DFT results

- initially bare Mo(110), then modified (added Br: 4.8 per nm²), recoil ejection of MoBr from the surface, kick along the outward normal to the group MoBr as a whole with ligands that it shared with its neighbours, which has 10 Mo-Mo and 2 Br-Mo bonds to the surface and whose Mo lies 2.13 Å below the highest atom, 0.84 nm² cell at 0 K, one trajectory after a recoil of 9.63 eV: r²SCAN molecular dynamics force pulling the MoBr back (at 16.52 fs) 3.31 eV/Å, force pulling the MoBr back (at 34.82 fs) 3.29 eV/Å, force pulling the MoBr back (at 55.21 fs) 2.75 eV/Å, force pulling the MoBr back (at 74.14 fs) 2.40 eV/Å, force pulling the MoBr back (at 103.08 fs) 2.16 eV/Å, force pulling the MoBr back (at 132.84 fs) 1.86 eV/Å